* Hf₃ZrC₂Sn₂ [P3m1, no. 156]: PET-MAD-S 1.6 (machine-learned potential) E_form -0.88 eV atom⁻¹
* PdSeO₃ [C2/m, no. 12]: optB88-vdW E_form -0.75 eV atom⁻¹
* HBiSe2O6 [Cmc21], sheet, 1 layer: PBEsol+D3(BJ) (remark: doubtful: it includes the strain energy of another functional's geometry) E_form -0.78 eV atom⁻¹
* C14 Mg2Lu [P63/mmc]: HSE (remark: doubtful: it includes the strain energy of another functional's geometry) E_form -0.07 eV atom⁻¹
* BiSnIn₃ [C2/m, no. 12]: GGA-PBEsol E_form 0.01 eV atom⁻¹
* ZnRe2O8 [P-3m1], sheet, 1 layer: SevenNet-l3i5+D3(BJ) (machine-learned potential) E_form -1.51 eV atom⁻¹
* La3Li3Bi3Sb [Cc]: GGA-PBEsol E_form -0.80 eV atom⁻¹
* MoSi₂O₆ [C2/c, no. 15]: vdW-DF-cx (remark: doubtful: it includes the strain energy of another functional's geometry) E_form -2.39 eV atom⁻¹
* Ta₂Hf₃Se₁₀ [C2/m, no. 12], sheet, 1-layer slab: r²SCAN+D3(BJ) E_form -1.18 eV atom⁻¹
* SrMg3ZnO5 [Cm]: GGA-PBEsol E_form -2.43 eV atom⁻¹
* PdNiCs₂C₄N₄Br₂ [I4/mmm, no. 139]: r²SCAN E_form -0.47 eV atom⁻¹
* Hg₃BeS₄ [P-43m, no. 215]: GGA-PBEsol E_form -0.39 eV atom⁻¹